Simulation summary

B20 cobalt monosilicide in P2_13, (001) slab, thickness t = 8.8 Å | MACE-MPA-0 (machine-learned potential) | surface energy γ 1.99 J m-2
theta-tantalum(III) nitride in P-6m2, (11-20) slab, thickness t = 7.3 Å | SevenNet-l3i5 (machine-learned potential) | surface energy γ 2.57 J m-2
tritantalum pentanitride (Ta3N5) in Cmcm, (001) slab, thickness t = 10.2 Å | PBEsol | surface energy γ 1.88 J m-2
Cs2TiCl3Br3 in R3m, (11-20) surface, 7.4 Å film | PBEsol | surface energy γ 0.09 J m-2
vacancy-ordered double perovskite cesium hexaiodostannate(IV), (111) slab, thickness t = 7.0 Å | r2SCAN (remark: doubtful: it includes the strain energy of another functional's geometry) | surface energy γ 0.06 J m-2
Hg4MgS5 in I-4m2, (100) slab, thickness t = 4.1 Å | PBE+D3 (remark: doubtful: it includes the strain energy of another functional's geometry) | surface energy γ 0.50 J m-2
ZnMgF4 in Cmmm, (100) slab, thickness t = 16.8 Å | PBE | surface energy γ 0.47 J m-2
Cd2HgS2Se in P3m1, (11-20) slab, thickness t = 6.4 Å | PBE | surface energy γ 0.28 J m-2
1H-AlCaSi, (11-20) slab, thickness t = 6.3 Å | PBEsol (remark: doubtful: it includes the strain energy of another functional's geometry) | surface energy γ 1.14 J m-2
In3PAs2 in I-4m2, (100) slab, thickness t = 8.5 Å | revTPSS (remark: doubtful: it includes the strain energy of another functional's geometry) | surface energy γ 0.49 J m-2
MoTa in Cmmm, (100) slab, thickness t = 8.1 Å | PET-OMAD-S (machine-learned potential) | surface energy γ 3.35 J m-2
MgCdS2 in P3m1, (11-20) surface, 12.2 Å film | r2SCAN | surface energy γ 0.53 J m-2
PbSi5C6 in P31m, (10-10) surface, 9.6 Å film | PBE | surface energy γ 2.30 J m-2
InGaSbBi in R3m, (11-20) slab, thickness t = 9.1 Å | PBEsol | surface energy γ 0.36 J m-2
magnesium metasilicate (MgSiO3) in C2/m, (001) slab, thickness t = 11.1 Å | PBE | surface energy γ 1.46 J m-2
IrTiO4 in Cmmm, (100) slab, thickness t = 12.7 Å | rev-vdW-DF2 (remark: doubtful: it includes the strain energy of another functional's geometry) | surface energy γ 1.58 J m-2